Calculated properties

With HSE06 on r2SCAN geometries, we obtain for an O atom (bonded to 1 In, 1 Ga and 1 Zn at 1.83 to 2.13 Å) in low-density amorphous InGaZnO4 (4.75 g/cm³) (defect-free, melt-quenched sample 5) (remark: such values missed their lab check; a learned potential made the glass; the sign means little, as η is near 1) a quadrupole coupling C_Q of ¹⁷O of 3.27 MHz.
With r²SCAN, we obtain for an O atom (bonded to 3 In at 2.05 to 2.21 Å) in amorphous In-Ga-Zn-O (In:Ga:Zn = 3:1:1) (defect-free, melt-quenched sample 1) (remark: such values missed their lab check; a learned potential made the glass) a quadrupole coupling C_Q of ¹⁷O of 3.84 MHz and a field-gradient asymmetry η of 0.20.
With HSE06 on r2SCAN geometries, we obtain for an O atom (bonded to 2 In and 1 Ga at 1.84 to 2.19 Å) in indium gallium oxide (amorphous, 1 In per 1 Ga) (defect-free, melt-quenched sample 3) (remark: such values missed their lab check; a learned potential made the glass; the sign means little, as η is near 1) a quadrupole coupling C_Q of ¹⁷O of 5.35 MHz.
Calculations on an O atom (bonded to 4 In; 3.52 Å from the defect) at an O vacancy holding two H (charge 0; as two H on metals; the missing O was bonded to 3 In; nearest metals In at 1.9 Å, In at 2.1 Å, In at 2.1 Å, In at 3.7 Å and In at 3.7 Å) in indium gallium oxide (amorphous, 3 In per 1 Ga) with LAK on r2SCAN geometries (remark: such values missed their lab check; a learned potential made the glass) yield a quadrupole coupling C_Q of ¹⁷O of 1.44 MHz.
With r2SCAN with semicore states, we obtain for an O atom (bonded to 2 Ga and 1 Zn at 1.84 to 2.03 Å) in amorphous In-Ga-Zn-O (In:Ga:Zn = 1:3:2) (defect-free, melt-quenched sample 7) (remark: such values missed their lab check; a learned potential made the glass) a quadrupole coupling C_Q of ¹⁷O of 5.31 MHz.
With HSE06 on r2SCAN geometries, we obtain for an O atom (bonded to 1 Ga and 2 Zn; 2.49 Å from the defect) at interstitial H (charge -1; as H on metal; nearest metals Ga at 1.7 Å, Zn at 1.8 Å, Zn at 2.7 Å, Ga at 3.0 Å and Ga at 3.1 Å) in amorphous In-Ga-Zn-O (In:Ga:Zn = 2:2:1) (remark: such values missed their lab check; a learned potential made the glass; usually not the lowest form at this charge) a quadrupole coupling C_Q of ¹⁷O of 4.44 MHz.
Calculations on an O atom (bonded to 1 In, 1 Ga and 2 Zn; 2.88 Å from the defect) at an O vacancy holding two H (charge 0; as two H on metals; the missing O was bonded to 4 Zn; nearest metals Zn at 1.9 Å, Zn at 2.0 Å, Zn at 2.1 Å, Zn at 2.1 Å and Zn at 3.7 Å) in amorphous In-Ga-Zn-O (In:Ga:Zn = 1:1:4) with LAK on r2SCAN geometries (remark: such values missed their lab check; a learned potential made the glass; includes a lasting rearrangement of the glass) yield a quadrupole coupling C_Q of ¹⁷O of -2.31 MHz.